At the HSE06 ΔSCF on r2SCAN+rVV10 geometries level, a surface Sn atom (bonded to 5 O, and to Cl of the adsorbate; 1.3 Å below the adsorbate-free surface's top heavy atom; one of 2 alike) beside the adsorbed product of the step MoO2Cl2 → MoO2Cl* + Cl* on pristine rutile SnO$_{2}$(110) (coverage 0.78 per nm²) (remark: its lab check passed, but had no case like this; its calibration, in a metal, may not carry over; the product may have lower forms) shows a Sn 3d5/2 binding energy (referenced to the vacuum level of the adsorbate-free surface, calibrated to one measured line) of 493.40 eV.